Crystal	Space group	Method	Result	measured
AsTeSe2	#1	r2SCAN	r2SCAN-calculated ε_inf 4.66	-
YRu2CP	#63	r2SCAN	cell volume per atom 14.6 Å^3/atom	-
Ba2P7Br	#11	PBEsol, with HSE06's band energies	acoustic phonon contribution to electron resistivity (to the nearest 5%) 0.00 %; momentum relaxation time τm of electrons 8 fs; μn from full matrix elements, maximum over axes 23 cm2/V·s; abs(S) at ne = 10¹⁸ cm⁻³ (same model) 480 μV/K; m*_DOS (electrons, HSE06 bands) 1.19 m_0; percentage of hole resistivity due to acoustic phonon scattering (rounded to the nearest 5%) 5 %	-
rosiaite-type calcium metaantimonate	-	PBEsol	magnetization M 0.00 Bohr magnetons per atom	-
Ba2La2O5	#62	HSE06 with spin-orbit coupling where it matters, over all directions	average electron effective mass 0.54 m_0	-
MgAs2O6	#162	r2SCAN	crystallographic density Dx 5.00 g/cc; decomposition energy ΔEd (compound minus competing phases) -49 meV per atom; atomisation energy per atom 4.49 eV atom⁻¹	-
Mg6Al7	#166	linear response in r2SCAN	λep 0.41	-
cubic perovskite rubidium nickel fluoride	-	r2SCAN+U	magnetization M 0.00 Bohr magnetons per atom	RbNiF3 (6H hexagonal perovskite, P63/mmc): saturation moment per atom 0.152 μB (4.2 K)